Simulation summary

Ca2Ni4InSn3 [P-4m2]
functional: r2SCAN meta-GGA
width of the photon-energy range with hyperbolic dispersion: 0.00 eV
absorptive part ε$_2$ of the interband dielectric function averaged from 800 to 2500 nm: 30

Sr2RhCu3Ge4 [P-4m2]
functional: r2SCAN meta-GGA
width of the photon-energy range with hyperbolic dispersion: 0.00 eV
absorptive part ε$_2$ of the interband dielectric function averaged from 800 to 2500 nm: 35

calcium rhodium palladium arsenide (CaRhPdAs$_2$) [I$\bar{4}$m2]
functional: r2SCAN meta-GGA
width of the photon-energy range with hyperbolic dispersion: 0.00 eV
absorptive part ε$_2$ of the interband dielectric function averaged from 800 to 2500 nm: 24

Sc8PTe3Se3 [R-3m]
functional: r2SCAN meta-GGA
width of the photon-energy range with hyperbolic dispersion: 0.00 eV
absorptive part ε$_2$ of the interband dielectric function averaged from 800 to 2500 nm: 24

strontium nickel silver arsenide (Sr$_2$Ni$_3$AgAs$_4$) [P$\bar{4}$m2]
functional: r2SCAN meta-GGA
width of the photon-energy range with hyperbolic dispersion: 0.00 eV
absorptive part ε$_2$ of the interband dielectric function averaged from 800 to 2500 nm: 35

Nb$_3$Ru$_3$Pd$_2$ intermetallic [Pmmm]
functional: r2SCAN meta-GGA
width of the photon-energy range with hyperbolic dispersion: 0.00 eV
absorptive part ε$_2$ of the interband dielectric function averaged from 800 to 2500 nm: 53

Ba$_3$Pd$_3$Zn$_8$ intermetallic [Immm]
functional: r2SCAN meta-GGA
width of the photon-energy range with hyperbolic dispersion: 0.00 eV
absorptive part ε$_2$ of the interband dielectric function averaged from 800 to 2500 nm: 36

Ca$_3$LaZn$_8$ intermetallic [R3m]
functional: r2SCAN meta-GGA
width of the photon-energy range with hyperbolic dispersion: 0.00 eV
absorptive part ε$_2$ of the interband dielectric function averaged from 800 to 2500 nm: 52

calcium yttrium sulfide (Ca$_2$YS$_3$) [Immm]
functional: r2SCAN meta-GGA
width of the photon-energy range with hyperbolic dispersion: 0.00 eV
absorptive part ε$_2$ of the interband dielectric function averaged from 800 to 2500 nm: 1.0

Ti$_2$MoRh intermetallic [P4/mmm]
functional: r2SCAN meta-GGA
width of the photon-energy range with hyperbolic dispersion: 0.00 eV
absorptive part ε$_2$ of the interband dielectric function averaged from 800 to 2500 nm: 45

Ba3In3Ga8 [Immm]
functional: r2SCAN meta-GGA
width of the photon-energy range with hyperbolic dispersion: 0.00 eV
absorptive part ε$_2$ of the interband dielectric function averaged from 800 to 2500 nm: 49

Mg$_3$Ga$_4$Al intermetallic [Pmma]
functional: r2SCAN meta-GGA
width of the photon-energy range with hyperbolic dispersion: 0.00 eV
absorptive part ε$_2$ of the interband dielectric function averaged from 800 to 2500 nm: 79

PrMg$_{12}$ intermetallic [I4/mmm]
functional: r2SCAN meta-GGA
width of the photon-energy range with hyperbolic dispersion: 0.00 eV
absorptive part ε$_2$ of the interband dielectric function averaged from 800 to 2500 nm: 59

ZrVFe [Imma]
functional: r2SCAN meta-GGA
width of the photon-energy range with hyperbolic dispersion: 0.00 eV
absorptive part ε$_2$ of the interband dielectric function averaged from 800 to 2500 nm: 38

Ni8Ga2Si [C2/m]
functional: r2SCAN meta-GGA
width of the photon-energy range with hyperbolic dispersion: 0.00 eV
absorptive part ε$_2$ of the interband dielectric function averaged from 800 to 2500 nm: 41

platinum gold phosphide (Pt$_4$AuP) [C2/c]
functional: r2SCAN meta-GGA
width of the photon-energy range with hyperbolic dispersion: 0.00 eV
absorptive part ε$_2$ of the interband dielectric function averaged from 800 to 2500 nm: 42